Computed values

The band of the O-H stretch of OH bonded to Si (one mode per cell) at the reacting site after the step O-HfCl3* + H2O2 → O-HfCl2(OOH)* + HCl (earlier: HfCl4 binds at O-H and loses Cl as HCl) on (101)-oriented alpha-cristobalite SiO₂ with 4.9 Q3 Si-OH surface sites per nm² (in-plane cell area of 1.6 nm²) was studied in GGA-PBEsol (remark: the product may have lower forms), where its d_avg of the bonds involved in the stretching mode equals 0.977 angstrom.